Calculated properties

At the r2SCAN+rVV10 level, TlSnI3 (Cmcm) shows a shear modulus of elasticity of 8 GPa and a modulus of elasticity of 21 GPa.
According to PBE, MgBe5N4 (P63mc, no. 186) has a shear modulus of elasticity of 129 GPa and a modulus of elasticity of 316 GPa.
According to r2SCAN, europium iron arsenide (I4/mmm, no. 139) has a shear modulus of elasticity of 33.8 GPa and a modulus of elasticity of 86 GPa.
According to r2SCAN+U, manganese(IV) oxide (Pbcn, no. 60) has a shear modulus of elasticity of 145 GPa and a modulus of elasticity of 359 GPa.
At the r2SCAN level, MnMo2N3 (P63/mcm) shows a shear modulus of elasticity of 129 GPa and a modulus of elasticity of 335 GPa.
According to r2SCAN, Li3Ga2 (R-3m) has a shear modulus of elasticity of 38 GPa and a modulus of elasticity of 88 GPa.
At the r2SCAN+rVV10 level, Al3AsO6 (P-3, no. 147) shows a shear modulus of elasticity of 52 GPa and a modulus of elasticity of 128 GPa.
At the r2SCAN level, Gd2HfOs6 (R-3m) shows a shear modulus of elasticity of 66 GPa and a modulus of elasticity of 181 GPa.
According to PBE, LaOS (Cmce, no. 64) has a shear modulus of elasticity of 39.8 GPa and a modulus of elasticity of 103 GPa.
According to PBE, Mg2Cu3Zn (R-3m, no. 166) has a shear modulus of elasticity of 37.6 GPa and a modulus of elasticity of 99 GPa.
According to r2SCAN, sodium metatantalate (R-3, no. 148) (non-spin-polarized) has a shear modulus of elasticity of 45 GPa and a modulus of elasticity of 116 GPa.
At the r2SCAN level, CdTi2O5 (Cmcm) shows a shear modulus of elasticity of 52 GPa and a modulus of elasticity of 142 GPa.
At the r2SCAN level, NbBi2 (C2/m) shows a shear modulus of elasticity of 56 GPa and a modulus of elasticity of 138 GPa.
At the PBE level, Lu2S3 (Pnma) shows a shear modulus of elasticity of 43 GPa and a modulus of elasticity of 110 GPa.
According to r2SCAN+U, CoMnO3(OH) (Pc) has a shear modulus of elasticity of 141 GPa and a modulus of elasticity of 341 GPa.
According to r2SCAN, Cr2NiB2 (Immm) (no spin) has a shear modulus of elasticity of 189 GPa and a modulus of elasticity of 471 GPa.
According to r2SCAN, LaAu2Ge2 (I4/mmm) has a shear modulus of elasticity of 37 GPa and a modulus of elasticity of 99 GPa.
At the r2SCAN+U level, Cs3Fe2W9O30 (P1, no. 1) shows a shear modulus of elasticity of 44 GPa and a modulus of elasticity of 116 GPa.
According to r2SCAN, yttrium orthoborate (P212121, no. 19) has a shear modulus of elasticity of 83 GPa and a modulus of elasticity of 211 GPa.
According to r2SCAN, Na2BaWO5 (Ama2, no. 40) has a shear modulus of elasticity of 18.8 GPa and a modulus of elasticity of 51 GPa.
At the r2SCAN level, LiAlGeO4 (Imma) shows a shear modulus of elasticity of 103 GPa and a modulus of elasticity of 255 GPa.
According to r2SCAN, Cm2O2(CN2) (P-3m1, no. 164) has a shear modulus of elasticity of 25.4 GPa and a modulus of elasticity of 71 GPa.
At the r2SCAN+rVV10 level, CsBaBi (P63/mmc) shows a shear modulus of elasticity of 16 GPa and a modulus of elasticity of 38 GPa.
At the r2SCAN+rVV10 level, BaSb2O6 (P-31m) shows a shear modulus of elasticity of 44 GPa and a modulus of elasticity of 116 GPa.